Computed values

Q: What does PBEsol+DMFT give for a neutral tellurium-on-cobalt antisite defect (Te<sub>Co</sub>) (next to 2 Br and 4 Te) in ordered CoTeCl<sub>0.5</sub>Br<sub>0.5</sub> (#25) (24 atoms/cell)?
A: The highest long-lived on-site d-electron moment in the paramagnetic (PM) phase is 0.261 Bohr magnetons and the max. instantaneous d moment is 1.370 Bohr magnetons.

Q: What does PBEsol+DMFT give for the PdTeI(001) surface (#131) (8.4-Å-thick slab)?
A: The highest long-lived on-site d-electron moment in the paramagnetic (PM) phase is 0.054 Bohr magnetons, the max. instantaneous d moment is 0.807 Bohr magnetons and the effective mass enhancement is 1.020.